Relaxed structures from a DFT study of the reaction CO2* → CO* + O* on Si-terminated Mo3Si(110) precovered with 3.0 CO per nm²

They can include metastable forms and reference structures, such as a clean host or a free molecule. Learned potentials proposed many of the starting structures, and made any amorphous part.

A slab (C4Mo48O4Si24), relaxed in rev-vdW-DF2 with the first 32 atoms held:
80
Lattice="11.9807 0 0 -3.9936 11.2955 0 0 0 22.5" pbc="T T F"
Si 5.99 0 6
Si 9.984 1.412 6
Si 1.997 2.824 6
Si 5.99 4.236 6
Si -1.997 5.648 6
Si 1.997 7.06 6
Si 5.99 8.472 6
Si -1.997 9.884 6
Mo 0.499 0.706 6.865
Mo 3.494 0.706 6.865
Mo -0.499 3.53 6.865
Mo 8.486 3.53 6.865
Mo 4.493 6.354 6.865
Mo 7.488 6.354 6.865
Mo 0.499 9.178 6.865
Mo 3.494 9.178 6.865
Mo 7.987 0.706 7.729
Mo 5.99 2.118 7.729
Mo 3.994 3.53 7.729
Mo 1.997 4.942 7.729
Mo 0 6.354 7.729
Mo -1.997 7.766 7.729
Mo 7.987 9.178 7.729
Mo 5.99 10.589 7.729
Mo 1.498 2.118 8.594
Mo 10.483 2.118 8.594
Mo 6.489 4.942 8.594
Mo 9.485 4.942 8.594
Mo 2.496 7.766 8.594
Mo 5.491 7.766 8.594
Mo -1.498 10.589 8.594
Mo 1.498 10.589 8.594
Si 3.989 1.405 9.435
Si 7.998 2.825 9.43
Si -0.004 4.233 9.43
Si 3.991 5.659 9.43
Si 7.983 7.054 9.439
Si -0.005 8.479 9.437
Si 3.992 9.879 9.43
Si -3.985 11.293 9.437
Mo 9.462 0.603 10.31
Mo 6.576 0.771 10.318
Mo 5.426 3.438 10.311
Mo 2.528 3.633 10.318
Mo 1.407 6.298 10.311
Mo -1.418 6.409 10.314
Mo -2.55 9.102 10.323
Mo 6.515 9.271 10.314
Mo 7.981 4.928 11.146
Mo 5.98 6.343 11.146
Mo 2.007 0.724 11.157
Mo 0.003 2.115 11.15
Mo 9.983 3.517 11.156
Mo 3.981 7.76 11.156
Mo 1.993 9.18 11.15
Mo 0.013 10.606 11.157
Mo 8.402 7.647 12.037
Mo 4.46 2.072 12.132
Mo 7.553 2.205 12.07
Mo 3.555 5.033 12.07
Mo 0.4 4.801 12.244
Mo 4.392 10.449 12.243
Mo -0.424 7.9 12.265
Mo 7.588 10.706 12.265
Si 6.022 0.077 12.686
Si 9.92 1.331 12.671
Si 2.059 2.879 12.687
Si 5.944 4.171 12.684
Si -1.965 5.732 12.67
Si 1.941 6.973 12.671
Si 6.058 8.53 12.669
Si -2.024 9.845 12.672
C 0.447 4.764 14.27
C -0.495 7.885 14.29
C 4.337 10.479 14.269
C 7.595 10.634 14.29
O 0.448 4.731 15.425
O -0.512 7.89 15.445
O 4.3 10.468 15.424
O 7.601 10.621 15.445
